Computed values

* Ag4Cd2SnGeS8 (space group Pm): r²SCAN electron effective mass m* 0.15 m_0
* C6H4S4 (space group P21/c): r2SCAN+rVV10 (remark: doubtful) electron effective mass m* 1.33 m_0
* C7H9NO2S (space group P1), at 1 GPa: r2SCAN+D3(BJ) (remark: doubtful: the cell isn't fully relaxed) electron effective mass m* 2.02 m_0
* Sr3TiSiO7 (space group I4mm): HSE electron effective mass m* 0.58 m_0
* C12H6N2O2S2 (space group P2_1/c), at 6 GPa: HSE06+D3(BJ) (remark: doubtful) electron effective mass m* 1.26 m_0
* WO3 (tungsten oxide) (space group P-42_1m), +1% biaxial strain in the (110) plane: r²SCAN (remark: doubtful) electron effective mass m* 0.36 m_0 [expt.: unstrained WO3 (P21/c): electron mass 0.9 m_e (298 K, approximate value)]
* Hf2ZrTiO8 (space group P-42m), -1% biaxial strain in the (001) plane: GGA-PBEsol electron effective mass m* 1.98 m_0
* BaMg2Si2O7 (space group C2/c), -1% uniaxial strain along [100]: r²SCAN electron effective mass m* 0.43 m_0
* C7H5Cl2NO2 (space group P-1), on the lattice of C7H5Br2NO2: LDA (remark: doubtful) electron effective mass m* 6.45 m_0
* Rb2SiAsP (space group Ima2): HSE electron effective mass m* 0.61 m_0
* Cu2HgTiS4 (space group I-42m): r²SCAN electron effective mass m* 0.66 m_0
* alpha-V2O5 (space group Pmmn), +1.5% shear strain between [001] and [010]: r²SCAN electron effective mass m* 2.75 m_0
* Ba2SeH2 (space group I4/mmm), -0.8% uniaxial strain along [100]: HSE electron effective mass m* 0.46 m_0
* Na4WO5 (space group I4): GGA-PBEsol electron effective mass m* 4.17 m_0
* SnGeO3 (space group R-3), +2% uniaxial strain along [11-20]: rev-vdW-DF2 (remark: doubtful) electron effective mass m* 0.89 m_0
* Rb2PdH6 (space group Fm-3m): HSE electron effective mass m* 0.68 m_0
* Sr2BiI (strontium bismuth iodide) (space group R-3m): HSE electron effective mass m* 0.19 m_0
* YSc3In2N6 (space group Amm2), -2.4% biaxial strain in the (001) plane: rSCAN (remark: doubtful) electron effective mass m* 0.39 m_0
* CH4N2Se (space group P2_12_12): HSE06+D3 electron effective mass m* 1.21 m_0
* C4H11NO2S (space group Pmn2_1), +2.25% shear strain between [100] and [001]: r2SCAN+D3(BJ) electron effective mass m* 0.99 m_0
* Ca2HfTiO6 (calcium hafnium titanium oxide) (space group P4/mcc): GGA-PBEsol (remark: doubtful) electron effective mass m* 1.15 m_0
* C2H7NS (space group Cc), at 3 GPa: TASK electron effective mass m* 2.48 m_0
* C8H4N2S2 (space group P21/c), at 2 GPa: r2SCAN+D3(BJ) (remark: doubtful) electron effective mass m* 3.93 m_0
* SbB4N5 (space group I-4): GGA-PBEsol (remark: doubtful: the gap is so narrow that the bands may be inverted) electron effective mass m* 0.55 m_0